Simulation summary

Formula; Case; Functional; Remark; Eem^vert (h⁺ capture, initial q = -2) [eV]
monoclinic HfO2; Zr–vacancy defect pair (ZrHf–VO), O site, CN = 4 (Hf), d_avg = 2.20 Å, M = 1 μB (q = -1), 0 μB (q = -2); hybrid DFT (HSE06); "the spin is unsure; the host also self-traps holes; such energies were too low in their lab check"; 4.91